First-principles data

baddeleyite (zirconia), Cl-for-O substitution adjacent to a C-for-O substitution, charge 0, spin 1/2, on the O site with 4 Zr at a mean 2.21 Å and the O site with 3 Zr at a mean 2.09 Å, about C1 symmetry, nucleus: Zr with 5 O at 2.06 to 2.26 Å, 1 C at 2.31 Å and 1 Cl at 2.43 Å, 2.31 Å from the atom with the most spin by PBEsol on HSE06 geometries (remark: this charge is never the stable one; the isotropic part is numerically unsure by about 3 MHz; the isotropic part lacks core polarization) -> isotropic hyperfine parameter a for zirconium-91 -6.93 MHz